Calculated properties

| formula | symmetry | method | mean Bader charge (Na) [e] | mean Bader charge (La) [e] | mean Bader charge (Ho) [e] | mean Bader charge (Se) [e] |
|---|---|---|---|---|---|---|
| Na3La2HoSe6 | C2/m | r2SCAN+rVV10 | 0.86 | 1.84 | 1.90 | -1.36 |